First-principles data

- Al3CO2 (space group #143): r²SCAN+rVV10 (remark: the magnetic order is undecided) highest magnetic moment on any atom 0.06 Bohr magnetons, μ_0M_s 0.02 T, magnitude of the spin polarisation P at the Fermi energy 12 %
- Mg3GePo4 (space group #221): r²SCAN energy released on N2 uptake 1.38 eV per molecule, N2 uptake by weight in the first reaction step 2.9 %
- SrCaMoO5 (space group #19): r²SCAN mean atomic volume 13.2 Å³/atom
- Rh5AuC4 (space group P3): r²SCAN mean atomic volume 12.7 Å³/atom
- Ti2SiN4 (space group #14): r²SCAN+rVV10 calculated density 3.91 g/cc, energy relative to competing phases 70 meV/atom, cohesion energy 6.40 eV atom⁻¹, DOS at the Fermi level 0.22 per eV per atom
- Li6Mg6GaAlP8 (space group #216), gap: own, wavelength: 1030, thickness: 500: r²SCAN with independent particles and r²SCANh's gap, at long wavelengths zero-frequency IPA refractive index n(0) 2.53, long-wavelength birefringence in the independent-particle approximation 0.000
- InGa2Ge3 (space group Cm): r²SCAN calculated density 5.87 g/cc, energy relative to competing phases 47 meV/atom, cohesion energy 3.24 eV atom⁻¹, DOS at the Fermi level 0.21 per eV per atom
- MgGe2Se5 (space group C2221): r²SCAN+rVV10 enthalpy of formation -0.55 eV atom⁻¹
- CoWO3(BO3) (space group P21/m): r²SCAN+U enthalpy of formation -1.85 eV atom⁻¹
- Hf2GeO6 (space group #15): r²SCAN calculated density 9.14 g/cc, energy relative to competing phases 29 meV/atom, cohesion energy 6.86 eV atom⁻¹
- LaMo2Al20 (space group #227): r²SCAN incompressibility 103 GPa
- CoMo4S8 (space group #156): GGA-PBEsol mean atomic volume 16.8 Å³/atom
- Cs4Os2O3Br9 (space group #139): HSE computed bandgap energy 1.58 eV
- CuSiO (space group C2): r²SCAN calculated density 4.66 g/cc, energy relative to competing phases 89 meV/atom, cohesion energy 5.26 eV atom⁻¹
- YCrNbO7 (space group #2): r²SCAN+rVV10 enthalpy of formation -2.77 eV atom⁻¹
- Mo3Co2BeC (space group #227): r²SCAN, harmonic lowest Γ-point optical phonon frequency (r2SCAN, negative if imaginary) 117 cm^-1, r2SCAN frequency of the highest-lying Γ phonon before the LO-TO correction 671 cm^-1, ω_min at cell-doubling q-points (r2SCAN, negative if imaginary) 92 cm^-1, frequency of the leading phonon instability in r²SCAN (negative, 0 if no mode is unstable) 0 cm^-1, r²SCAN maximum phonon frequency ω_max 672 cm^-1, average phonon frequency (r2SCAN) 295 cm^-1